Simulation summary

Compound; Symmetry; Case; Theory; Average outward breathing displacement of the defect's nearest neighbours [Å]; Largest displacement of a host atom [Å]
PdBaGeSi₂; I4mm; neutral palladium-site vacancy (V_Pd), 45-atom host supercell; r²SCAN; 0.075; 0.253
GaRu₄Sc₅; P4/mmm; neutral scandium-site vacancy (V_Sc) (site 3 of 3), 40-atom host supercell; r²SCAN; -0.158; 0.431
WTaSi; Pnma; neutral tungsten-site vacancy (V_W), 24-atom host supercell; r²SCAN; -0.068; 0.242
ordered ZnSe₀.₆Te₀.₄; R3m; neutral antisite selenium on the tellurium sublattice (Se_Te) (site 1 of 2), 40-atom host supercell; r²SCAN; -0.125; 0.170
CdK₆Te₄; P6₃mc; neutral potassium-site vacancy (V_K) (9-fold site), 44-atom host supercell; r²SCAN; -0.083; 0.380
In₂PtRhBa; P4/nmm; neutral platinum-site vacancy (V_Pt), 30-atom host supercell; r²SCAN; 0.033; 0.266
rock-salt SrS; -; neutral strontium-site vacancy (V_Sr), 32-atom host supercell; r²SCAN; 0.108; 0.108
RuMoVTa; P4mm; neutral vanadium-site vacancy (v_V), 32-atom host supercell; r²SCAN; 0.007; 0.081
Ta3Nb4Fe; P4/mmm; neutral Ta vacancy (14-fold site), 32-atom cell; r²SCAN; -0.036; 0.075
Cr₃WNb₄N₄; Amm2; neutral nitrogen-site vacancy (V_N) (site 3 of 3), 24-atom host supercell; r²SCAN; -0.006; 0.063
WPO₄F; C2/c; neutral fluorine-site vacancy (V_F), 28-atom host supercell; r²SCAN; -0.707; 0.713
Zn₃S₂Te; R3m; neutral tellurium-site vacancy (V_Te), 24-atom host supercell; r²SCAN; -0.266; 0.600
ordered Sn₀.₅Ge₀.₅Se₂; Pc; neutral antisite selenium on the tin sublattice (Se_Sn), 36-atom host supercell; HSE06; -0.095; 0.538
Cu₃Pd₇; C2/m; neutral palladium-site vacancy (V_Pd) (site 2 of 4), 30-atom host supercell; r²SCAN; -0.044; 0.119
Ga₂V₅Si; Fmmm; neutral antisite silicon on the gallium sublattice (Si_Ga), 32-atom host supercell; r²SCAN; -0.046; 0.082
ZnPt₂MgSr; I4̄m2; neutral antisite zinc on the platinum sublattice (Zn_Pt), 25-atom host supercell; r²SCAN; 0.018; 0.057